DFT results

* 2H-MoS2 (P63/mmc), Ru on Mo's site: DD-RSH-CAM emission width at 300 K (electron capture at charge +1) 0.24 eV
* amorphous InGaZnO4 generated with a cooling rate of 270 K/ps, Ga atom (neighbours O at 1.81, 1.87, 1.89 and 1.90 Å; nearest metal Ga at 2.97 Å; 2.11 Å from the defect) at an O vacancy (charge +2; the missing O was bonded to 2 In and 1 Ga; nearest metals Ga at 2.1 Å, In at 2.4 Å, In at 2.8 Å, Ga at 3.5 Å and In at 3.8 Å): HSE06 on r2SCAN geometries (remark: such values missed their lab check; a learned potential made the glass; includes a lasting rearrangement of the glass) quadrupole coupling C_Q of ⁷¹Ga 37.7 MHz, field-gradient asymmetry η 0.39
* single Ti-for-Al substitution 4.2 Å under the mixed Al–Ni termination of NiAl(110): r2SCAN+rVV10 on rescaled rev-vdW-DF2 geometries (remark: the same calculation in rev-vdW-DF2 missed its lab check on pure metals) substitution energy (Ti taken from solid Ti, Al returned to solid Al) 0.49 eV
* hexagonal vanadium disilicide (VSi2) (#180), randomly distributed substitutional Si on V sites, 12.2 per 100 lattice sites, or 37% of the V sites: PBEsol (remark: the lattice partly rebuilt itself on relaxing; not fully relaxed) density of states at the Fermi level 0.44 states/(eV atom)
* an isolated pair of neutral C and Re atoms, lowest electronic state found, head-on collision, by centre-of-mass energy: scalar-relativistic PBE0 (remark: not checked against measurements) distance of closest approach (at 300 eV) 0.641 Å, distance of closest approach (at 1000 eV) 0.4406 Å, distance of closest approach (at 3000 eV) 0.2932 Å
* the gas-phase ion-pair formation e⁻ + MoH2Cl → MoH2⁺ (rearranged) + Cl⁻ + e⁻: CCSD(T)//ωB97X-D3(BJ) (remark: not checked against measurements) thermochemical threshold energy at 0 K 7.40 eV
* homogeneous gas reaction in which MoF6 and TiCl4 swap ligands to yield MoClF5 and TiCl3F: transition-state theory with Eckart tunneling on ωB97M-V//ωB97X-D3(BJ) (ωB97X-V for some structures) (remark: not checked against measurements) log10 of the rate constant in cm³ molecule⁻¹ s⁻¹ (100 °C, high-pressure limit) -21.1, log10 of the rate constant in cm³ molecule⁻¹ s⁻¹ (200 °C, high-pressure limit) -19.7, log10 of the rate constant in cm³ molecule⁻¹ s⁻¹ (300 °C, high-pressure limit) -18.8, log10 of the rate constant in cm³ molecule⁻¹ s⁻¹ (400 °C, high-pressure limit) -18.2
* 4H-silicon carbide (#186), complex of Ge substituting for Si and a C vacancy, 4H polytype, charge +2, on the C site with 4 Si at 1.89 Å and the Si site with 4 C at 1.89 to 1.90 Å, atom: Ge with 3 C at 1.95 to 1.96 Å, part of the defect: PBEsol ΔSCF on r2SCAN geometries (remark: such values missed their lab check) core-level Ge 2p binding-energy shift (relative to Ge on Si's site at charge 0) 0.80 eV